## aqueous [Pt(C3H2O4)2]²⁻, square planar, singlet, ligand bound by 4 carboxyl O; ligand, in any protonation state: malonate
B3LYP-D4/C-PCM with 12 explicit outer waters results
mean bond length from Pt to the ligand's carboxyl O: 2.019 Å
number of hydrogen bonds donated to the outer waters: 0.00
number of hydrogen bonds accepted from the outer waters: 10